DFT results

| compound | space group | case | theory | result |
|---|---|---|---|---|
| cubic Mg2Si | - | (110)-plane biaxial strain: +3% | HSE | lowest zone-center optical phonon frequency (negative if imaginary) 235.1 cm⁻¹ |
| lithium barium calcium arsenide Li2BaCaAs2 | P-3m1, no. 164 | - | PBE0 | lowest zone-center optical phonon frequency (negative if imaginary) 75.85 cm⁻¹ |
| francium lithium sulfide FrLi3S2 | P-3m1, no. 164 | - | GGA-PBEsol | lowest zone-center optical phonon frequency (negative if imaginary) -65.01 cm⁻¹; ε∞ (isotropic average) 3.105; long-wavelength refractive index n∞ averaged over polarisation directions 1.762; extraordinary minus ordinary refractive index -0.066 |
| ZrAu2In | Pmmm | - | GGA-PBEsol | lowest zone-center optical phonon frequency (negative if imaginary) 56.55 cm⁻¹ |
| ZrPd2Au | I4/mmm | - | EAM (force field) | lowest zone-center optical phonon frequency (negative if imaginary) 92.86 cm⁻¹ |
| HfMo2O8 | P-3m1 | -2.4% biaxial strain in the (0001) plane | r2SCAN+D3(BJ) | lowest zone-center optical phonon frequency (negative if imaginary) -38.12 cm⁻¹ |
| alpha-SnO | - | under uniaxial strain of -3% in the [110] direction, other dimensions fixed | optB88-vdW | lowest zone-center optical phonon frequency (negative if imaginary) 107.9 cm⁻¹ |
| intermetallic Mg2In | Immm, no. 71 | - | GGA-PBEsol | lowest zone-center optical phonon frequency (negative if imaginary) 94.09 cm⁻¹; electron-phonon coupling constant λ 0.338; mean free path of electrons at 300 K 19.78 nm |
| NaHSe | P2_1/m, no. 11 | - | r²SCAN | lowest zone-center optical phonon frequency (negative if imaginary) 54.16 cm⁻¹ |
| rubidium tin hydride RbSnH | P2_1/m, no. 11 | at the lattice parameters of KSnH | PBEsol+SOC | lowest zone-center optical phonon frequency (negative if imaginary) 64.56 cm⁻¹ |
| strontium vanadium fluoride SrVF6 | R-3m, no. 166 | - | revPBE0 | lowest zone-center optical phonon frequency (negative if imaginary) -604.3 cm⁻¹ |
| scandium cadmium oxide Sc2CdO4 | R3m, no. 160 | - | GGA-PBEsol | lowest zone-center optical phonon frequency (negative if imaginary) 60.79 cm⁻¹; ε∞ (isotropic average) 4.788; long-wavelength refractive index n∞ averaged over polarisation directions 2.188; extraordinary minus ordinary refractive index 0.024 |
| intermetallic YNi4Cu | F-43m, no. 216 | - | HISS | lowest zone-center optical phonon frequency (negative if imaginary) 116.5 cm⁻¹ |
| Ni5Pb | Cmmm | on the lattice of Ni5Ge | r²SCAN | lowest zone-center optical phonon frequency (negative if imaginary) 141.1 cm⁻¹ |
| intermetallic Fe2Co3Sn | P-3m1, no. 164 | - | HSE | lowest zone-center optical phonon frequency (negative if imaginary) 162.1 cm⁻¹ |
| ZrNiCuSi2 | I-4m2 | +2.4% uniaxial strain along [100], other dimensions held | SevenNet-l3i5 (machine-learned potential) | lowest zone-center optical phonon frequency (negative if imaginary) 128.7 cm⁻¹ |
| Co2FeAl | Fm-3m | -1.5% uniaxial strain along [111] | GGA-PBEsol | lowest zone-center optical phonon frequency (negative if imaginary) 248.9 cm⁻¹ |
| intermetallic Zr5Sn | Cmmm, no. 65 | - | r²SCAN | lowest zone-center optical phonon frequency (negative if imaginary) 103.1 cm⁻¹ |
| Pt3TeS2Se3 | Cm, no. 8 | uniaxial [010] strain of -2% | rVV10 | lowest zone-center optical phonon frequency (negative if imaginary) 64.34 cm⁻¹ |
| In3GaTeS3 | Pm, no. 6 | (001)-plane biaxial strain: +1.5% | GGA-PBEsol | lowest zone-center optical phonon frequency (negative if imaginary) 39.32 cm⁻¹ |
| calcium silver zinc silicide CaAgZnSi2 | I-4m2, no. 119 | (001)-plane biaxial strain: +1.5% | DFT-LDA | lowest zone-center optical phonon frequency (negative if imaginary) 68.11 cm⁻¹ |
| Bi4Se3 | R-3m | - | rVV10 | lowest zone-center optical phonon frequency (negative if imaginary) 15.61 cm⁻¹ |
| Al7As5Sb2 | R3m, no. 160 | P = 1.5 GPa | PET-OMat-S (machine-learned potential) | lowest zone-center optical phonon frequency (negative if imaginary) 34.57 cm⁻¹ |
| rubidium lithium cadmium fluoride RbLiCdF6 | P312, no. 149 | - | GGA-PBEsol | lowest zone-center optical phonon frequency (negative if imaginary) 64.80 cm⁻¹ |